crystal; symmetry; case; theory; enthalpy of formation [eV atom⁻¹]
HgNaAs; Pnma; -; r²SCAN+rVV10; -0.33
Al₈Pd₄Fe₃; Pm3̄m; -; DFT-r2SCAN; -0.58
Ag₄KCsTe₂Se; P4/nmm; -; r²SCAN+rVV10; -0.50
AlIn₂; P1̄; -; DFT-r2SCAN; 0.01
ZnCoBaAs₂; I4̄m2; -; DFT-r2SCAN; -0.65
RuAgS₃; P2₁; -; r²SCAN+rVV10; -0.44
TiAl₂NiO₆; R3; -; r²SCAN+U; -2.91
HfMo3O6; P63/mcm; -; DFT-r2SCAN; -1.99
MoLu₂O₅; P2/m; -; DFT-r2SCAN; -3.19
NbBiSbSe₆; P1; -; r²SCAN+rVV10; -0.51
Tl6Mg5PdO16; P2/m; -; r²SCANh; -1.51
Nb₂Zn₂Te₅; Cm; -; r²SCAN+rVV10; -0.42
Ni₄Ta₂Ca; C2/m; -; DFT-r2SCAN; -0.21
Fe₄S₃; P4/nmm; -; r²SCAN+rVV10; -0.39
YMoSe3; P-1; -; r²SCAN+rVV10; -1.32
Sn2NbTe6; Pcc2; -; r²SCAN+rVV10; -0.31
HfBaTe₂; P6₃/mmc; -; DFT-r2SCAN; -1.13
Co5Al2Te3; P-3m1; -; r²SCAN+rVV10; -0.16
Nb2Se5; R-3m; -; r²SCAN+rVV10; -0.65
Au₂PtHfSr; Cmcm; -; DFT-r2SCAN; -0.84
Pd₂Ti₄La; I4₁/amd; -; DFT-r2SCAN; -0.40
Ga2N; I-42d; -; DFT-r2SCAN; 0.01
silicon arsenide; Fd3̄m; -; DFT-r2SCAN; 0.12
Rh₃SbTe₅; Pmn2₁; -; r²SCAN+rVV10; -0.50
CuGe₂O₅; Pmma; -; r²SCAN+rVV10; -1.56
Co₃TcTh₂; R3̄m; non-spin-polarized; DFT-r2SCAN; 0.03
Sn₃CuAs₅; P1; -; r²SCAN+rVV10; -0.06
ZrCa₂O₃; Pm; -; DFT-r2SCAN; -3.07
BiCu; R3̄; -; DFT (LDA); 0.09
ZrSiSe₄; Cmcm; -; r²SCAN+rVV10; -0.86
Re₃Ti₅Ca₈O₂₄; P1̄; -; r²SCAN+U; -3.06
PdMnGe₂; P2₁/m; -; DFT-r2SCAN; -0.27